At the WC level, Cd substituting for Sb in Ni2SnSb (Pmmn) (1 in 8) (remark: doubtful: it includes the strain energy of another functional's geometry) shows a substitution energy of 0.66 eV.
According to HSE06, Li3NbO4 (Pmn21) (remark: doubtful) has a direction-averaged hole mass mh (harmonic mean) of 3.124 m₀.
At the rSCAN level, the (100) facet of Ga5P3As2 (No. 44) (film thickness 7.8 Å) shows an E_vac − E_VBM of 5.54 eV.
According to PBEsol+DMFT, Mg2MnNi3 intermetallic (No. 194) has a largest long-lived d-shell local moment in the paramagnetic state of 3.232 μB and a maximum short-time (τ = 0) d-shell moment of 3.426 μB.